formula; system; functional; remark; Zn 1s XPS binding energy shift (initial-state approximation) referenced to the mean of all Zn sites in the defect-free film [eV]; initial-state ΔBE(Zn 1s) vs. the same atom without the defect [eV]
amorphous InGaZnO4 of low density (4.75 g/cm³); "Zn atom (bonded to 4 O; 3.81 Å from the defect) at interstitial H (charge -1; as H on metal; nearest metals Zn at 1.6 Å, In at 2.5 Å, Zn at 2.7 Å, Zn at 3.0 Å and In at 3.1 Å)"; r2SCAN meta-GGA; "not checked against measurements; a learned potential made the glass; usually not the lowest form at this charge; includes a lasting rearrangement of the glass; without the cell's charged background, about 0.2 eV higher per unit of positive charge; with the core hole its sign may differ"; -0.31; 0.04